Simulation summary

Calculations on RuCo2CuRh2Al6 [Pmm2] with r2SCAN yield an atomic volume of 13 Å³/atom.
Calculations on InAlS3 [P6_3/mmc] with PBEsol yield an electron effective mass of 0.15 m₀.